Simulation summary

With r2SCAN meta-GGA, we obtain for the 11 O atoms (those within 4 Å of the defect) at an O vacancy (charge +2; the missing O was bonded to 3 In; nearest metals In at 2.3 Å, In at 2.5 Å, In at 2.8 Å, In at 3.0 Å and In at 3.1 Å) in a-InGaZnO (In:Ga:Zn = 4:1:1) (remark: not checked against measurements; a learned potential made the glass; without the cell's charged background, about 0.2 eV higher per unit of positive charge) an average initial-state O 1s BE shift vs. the same atoms in the defect-free cell of 0.30 eV.

Calculations on the aqueous cleavage of the Si-O bond of Si(OH)3-OSi(OSiH3)3 (a cluster model of SiO2) by water (3 further explicit waters, in pure water, associative path) with LC-ωPBE-D3(BJ)/SMD//B3LYP-D4 (remark: this method missed its lab check; the change with temperature is unreliable) yield a log10 of the Eyring rate constant per bond (s⁻¹) in pure water at 80 °C of -0.3 and a log10 of the Eyring rate constant per bond (s⁻¹) in pure water at 160 °C of 0.2.